| Crystal | Symmetry | Theory | Θ_D (elastic) [K] |
|---|---|---|---|
| PdPt5Ge3 | Amm2 | DFT-r2SCAN | 216.8 |
| orthorhombic ZrKF5 | Immm, orthorhombic | DFT-PBEsol | 261.8 |
| monoclinic CoCuBaF6 | C2, monoclinic | DFT-PBEsol | 259.4 |
| tetragonal Ni4Co4Ti | I4/mmm, tetragonal | SevenNet-0 (machine-learned potential) | 407.6 |
| trigonal GaIn2NSb2 | P3m1, trigonal | DFT-PBEsol | 212.8 |
| Pt3In2Sb | Cmcm | DFT-PBEsol | 214.1 |
| SrGa2S4 | I422 | DFT (LDA) | 321.7 |
| orthorhombic Ga2BaSi2 | Cmcm, orthorhombic | DFT-PBEsol | 309.6 |
| monoclinic Nb2Sr2O7 | C2/m, monoclinic | DFT-PBEsol | 310.0 |
| TiAuZnGa | P-1 | DFT-PBEsol | 325.5 |
| orthorhombic Ni2Ti4P3 | Amm2, orthorhombic | DFT-PBEsol | 619.4 |
| Ca2LaRh | Cmcm | DFT-PBEsol | 210.8 |